| Compound | Symmetry | Case | Theory | Remark | Result |
|---|---|---|---|---|---|
| TiCo2Al | Imm2 | - | GGA-PBEsol | without LO-TO splitting | highest optical phonon frequency at Γ 395 cm^-1 |
| Ti6Pt7Al16 | Fm-3m, No. 225 | Ni replacing Pt (Ni_Pt) (site 1 of 2), 1-in-7 replacement | MS-PBEl | - | substitutional energy 1.23 eV |
| CaP4 | P21/c | (010) surface, 5.2 Å film | BLYP | - | calculated direct band gap 0.653 eV |
| Cd4Hg2Se5Te | P3m1, No. 156 | Al replacing Hg (Al_Hg) (site 2 of 2), 1-in-6 replacement | r²SCAN+D3(BJ) | - | calculated energy of the lowest unoccupied state relative to the highest occupied state 0.000 eV |
| Hf3Ta2Ga3 | P63/mcm, No. 193 | - | MS0 | - | electronic density of states near the Fermi level (within about 0.4 eV) 0.569 states/eV per atom |
| TaCu3Zn2 | P4/mmm, No. 123 | - | r2SCAN meta-GGA | - | a 2.823 Å; unit-cell parameter c 9.949 Å |
| Sn2Si5Ge7 | I-4m2, No. 119 | As replacing Ge (As_Ge) (site 1 of 4), 1-in-14 replacement | r2SCAN meta-GGA | - | a 4.049 Å; unit-cell parameter c 39.76 Å; average bond length at the dopant site (4 nearest neighbors) 2.453 Å; relative change in mean atomic volume 0.198 % |
| V4AuC2S | P-6m2 | - | GGA-PBEsol | - | electronic density of states near the Fermi level (within about 0.4 eV) 0.654 states/eV per atom |